| Formula | Symmetry | System | Functional | Remark | Result |
|---|---|---|---|---|---|
| zincblende MgSe | - | - | MACE-MPA-0 (machine-learned potential) | - | volume 27 Å³/atom |
| RuZrSr3O7 | I4mm | - | HSE | - | largest spin moment on one atom 1.217 μB |
| Zn2SnGeN4 | Pc | -1% biaxial strain in the (010) plane | GGA-PBE | - | longest distance from Zn to its first shell of neighbours 2.120 Å; strain normal to the (010) plane 0.763 % |
| LiInSe | P4/mmm | - | GGA-PBEsol | - | density of states within about 0.2 eV of the Fermi level 0.339 states/eV per atom; mean Fermi velocity 7.196 10⁵ m/s |
| Hg2CdTe3 | Imm2 | biaxially strained by -3% in the (010) plane | PET-OMat-S (machine-learned potential) | - | volume 36 Å³/atom |
| Mn2IrFe | Fm-3m | - | GGA-PBE | - | net moment 1.8 μB/atom |
| Bi2Cd2Se5 | P-3m1 | - | LDA (VWN) | doubtful: the gap is so narrow that the bands may be inverted | hole mass (harmonic mean over directions) 0.204 m_e |
| MoNiCu | P3m1 | on the lattice of CoNiCu | GGA-PBEsol | - | density of states within about 0.2 eV of the Fermi level 0.925 states/eV per atom; mean Fermi velocity 4.502 10⁵ m/s |
| rock-salt ZrN | Fm-3m | -1% biaxial strain in the (001) plane | DFT-LDA | without LO-TO splitting | top optical phonon 548 cm-1 |
| NaLiMn2S4 | Pmm2 | -0.5% biaxial strain in the (001) plane | vdW-DF2 | not the ground state | net moment 1.0 μB/atom |
| Al2InPAs2 | I-4m2 | - | GGA-PBEsol | - | mean electron mass 0.11 m_e |
| NiCoFe2 | Pmmm | - | PW91 | doubtful: it includes the strain energy of another functional's geometry | energy of formation 0.0 eV/atom |
| VHfSSe3 | Pm | - | GGA-PBE | - | density of states within about 0.2 eV of the Fermi level 0.459 states/eV per atom; spin polarisation near the Fermi level 74.92 %; largest spin moment on one atom 1.242 μB |
| Zn5Ga | R32 | - | GGA-PBE | - | density 6.685 g/cm³; mean distance to the nearest neighbour 2.615 Å; lattice constant a 4.516 Å; lattice constant c 16.73 Å; mean distance from the Ga site to its 6 nearest neighbours 2.644 Å |
| SnHfS4 | C2/m | - | rev-vdW-DF2 | doubtful | density of states within about 0.2 eV of the Fermi level 0.117 states/eV per atom |
| ordered HgSe0.5Te0.5 | P3m1 | - | Stillinger-Weber (force field) | - | volume 31 Å³/atom |
| ordered SnS1.75Se0.25 | R3m | - | HSE06@PBE | - | calculated smallest direct gap 1.715 eV |
| GaIn2N3 | Imm2 | - | MACE-MPA-0 (machine-learned potential) | - | volume 15 Å³/atom |
| Hf3WO8 | C2/m | - | GGA-PBEsol | - | density of states within about 0.4 eV of the Fermi level 0.510 states/eV per atom |
| Zn2CdMg2O5 | R3m | - | GGA-PBE | - | mean electron mass 0.20 m_e |
| In4PAsSb2 | P3m1 | - | GGA-PBE | - | volume 32 Å³/atom |
| ordered Mg0.25Zn0.75O | Amm2 | ε_[100] = +2%, uniaxial | GGA-PBEsol | - | mean electron mass 0.21 m_e |
| Si2C3 | R3m | at a pressure of 6 GPa | r2SCAN+rVV10 | - | density of states within about 0.2 eV of the Fermi level 0.120 states/eV per atom |
| TaScPb2O6 | Pmm2 | - | GGA-PBE | doubtful: it includes the strain energy of another functional's geometry | energy of formation -2.3 eV/atom |
| Li5FeF8 | Cmmm | - | PBE+U | - | net moment 0.4 μB/atom |
| Ba2TaIrO6 | P4/mmm | - | GGA-PBEsol | - | energy of formation -2.5 eV/atom |
| ErNbMo4 | F-43m | - | GGA-PBEsol | - | lattice constant a 7.513 Å; density 10.09 g/cm³; mean distance to the nearest neighbour 2.807 Å; shortest distance from Nb to its first shell of neighbours 3.114 Å; longest distance from Nb to its first shell of neighbours 3.253 Å |
| MgSnO3 | R3c | -3% uniaxial strain along [0001], other dimensions held | PBE0@PBE | - | calculated smallest direct gap 4.990 eV |
| β-Si3N4 | P63/m | biaxially strained by +2% in the (11-20) plane | PET-OMAD-S+D3(BJ) (machine-learned potential) | - | energy relative to the unstrained cell 11.30 meV/atom; mean in-plane stress, positive in tension 8.582 GPa |
| Al2CuNi | P4/mmm | in the unit cell of RuCuAl2 | GGA-PBEsol | - | mean distance to the nearest neighbour 2.565 Å; mean distance from the Ni site to its 8 nearest neighbours 2.565 Å |
| CoFe | Cmmm | - | GGA-PBEsol | - | energy relative to the P-6m2 structure -65.96 meV/atom; Poisson's ratio (Hill average) 0.307; longitudinal speed of sound in a polycrystal 6.311 km/s; transverse speed of sound in a polycrystal 3.329 km/s; elastic Debye temperature 500.1 K |
| HfZrSe4 | P-3m1 | +2% biaxial strain in the (0001) plane | PET-OMAD-S+D3(BJ) (machine-learned potential) | - | energy relative to the unstrained cell 6.780 meV/atom; mean in-plane stress, positive in tension 2.381 GPa |